r²SCAN+rVV10 predicts that BaHfSe2S [P4/mmm] (remark: has imaginary modes) has a most imaginary phonon frequency of -82 cm-1, a highest phonon frequency of 441 cm-1 and a highest longitudinal phonon frequency at gamma of 425 cm-1.